DFT results

With LDA, we obtain for orthorhombic HfVCo2Si2 (space group No. 31) (remark: doubtful: it includes the strain energy of another functional's geometry) a ΔHf of -0.77 eV per atom.

Calculations on the (010) surface of Na2UO3 (space group C2/m) (10.2 Å film) with HISS yield an E_vac − E_VBM of 2.79 eV.

With PBEsol, we obtain for manganese replacing zirconium (Mn_Zr) (next to 4 Mo and 9 Zr) in tetragonal Zr5Mo (space group No. 123) (on 1 of 20 sublattice sites) a substitutional energy of 0.51 eV.

Calculations on strontium replacing calcium (Sr_Ca) in tetragonal CaSc2Pt3 (space group No. 123) (on 1 of 4 sublattice sites) with r2SCAN yield a substitutional energy of 0.47 eV.

With r2SCAN+D3(BJ)-ATM, we obtain for trigonal Zr4SnSe5Te5 (space group No. 156) an electronic density of states near the Fermi level (within about 0.4 eV) of 0.201 states/eV per atom.

With r2SCAN, we obtain for tetragonal Hf2TiInC (space group No. 123) an electronic density of states near the Fermi level (within about 0.4 eV) of 0.625 states/eV per atom.

Calculations on the (110) surface of RhNiCuGa (space group F-43m) (10.2 Å film) with r2SCAN yield an electronic density of states near the Fermi level (within about 0.2 eV) of 0.614 states/eV per atom.

With r2SCAN+rVV10, we obtain for a neutral titanium-on-silicon antisite defect (Ti_Si) in tetragonal titanium orthosilicate (space group No. 113) (pure-element reservoirs, 48-atom supercell) an energy of formation of -1.37 eV.

With PBEsol, we obtain for the (010) surface plane of monoclinic Bi3AsSe2 (space group No. 15) (6.9 Å thick layer) an electron work function of 4.29 eV.

Calculations on monoclinic Ca4Mg2As2BiSb (space group No. 8) with HSE06 yield an atomic volume of 28.5 A^3/atom.

With PBEsol+DMFT, we obtain for cubic Fe3Ga (space group No. 223) a long-time d-shell moment in the paramagnet (maximum over sites) of 1.501 Bohr magnetons and a largest equal-time local magnetic moment of any d shell of 2.212 Bohr magnetons.

With optB86b-vdW, we obtain for the (100) surface plane of tetragonal ScNbSi (space group No. 129) (3.8 Å thick layer) an electron work function of 3.53 eV.

Calculations on a neutral hafnium-on-vanadium antisite defect (Hf_V) in rhombohedral Hf2V3Rh (space group No. 166) (supercell size: 24 atoms) with PBEsol yield an electronic density of states near the Fermi level (within about 0.4 eV) of 0.941 states/eV per atom.

With LC-ωPBE, we obtain for triclinic VNCl4 (space group No. 2) a computed largest gap near EF of 8.027 eV and a computed energy separation between the highest filled and lowest empty states of 8.027 eV.

With PBEsol, we obtain for orthorhombic HgGeS (space group No. 31) an atomic volume of 22.8 A^3/atom.

With HSE06, we obtain for cobalt replacing nickel (Co_Ni) in cubic MgTiNi4 (space group No. 216) (on 1 of 16 sublattice sites) an electronic density of states near the Fermi level (within about 0.4 eV) of 0.517 states/eV per atom.

Calculations on a neutral Br vacancy in Ba2AuO2Br (space group R-3m) (24-atom cell) with ωB97X yield a total spin magnetic moment of the cell of 1 Bohr magnetons.

Calculations on monoclinic Sr2CaPbSe4 (space group No. 10) with HSE06 yield an electron effective mass m* of 0.30 m_e.

Calculations on the (11-20) surface plane of rhombohedral CsRbHCl (space group No. 160) (9.1 Å thick layer) with HSE12s yield a CBM depth below vacuum of 0.78 eV.

With LDA, we obtain for TiCoSn (space group P63/mmc) an electronic density of states near the Fermi level (within about 0.4 eV) of 0.938 states/eV per atom.

Calculations on neutral interstitial hydrogen (H_i) in rhombohedral Ca2AuO2Br (space group No. 166) (supercell size: 24 atoms) with SCAN+rVV10 (remark: doubtful) yield a total spin magnetic moment of the cell of 0.333 Bohr magnetons and a largest local magnetic moment (spin contribution) of 0.071 Bohr magnetons.

With PET-MAD-S 1.6 (machine-learned potential), we obtain for a neutral F vacancy (site 1 of 2) in CsAgF3 (space group Cmmm) (30-atom cell, from the pure elements) (remark: doubtful) an energy of formation of 2.31 eV.

With HSE06, we obtain for antimony replacing bismuth (Sb_Bi) in triclinic CoBiAsO5 (space group No. 2) (on 1 of 4 sublattice sites) a computed largest gap near EF of 3.871 eV, a computed energy separation between the highest filled and lowest empty states of 3.871 eV, a total spin magnetic moment of the cell of 12 Bohr magnetons and a largest local magnetic moment (spin contribution) of 2.698 Bohr magnetons.

With HSE06, we obtain for a (100) film of Zr2Ge (~8 Å thick) a computed energy band gap of 0.00 eV.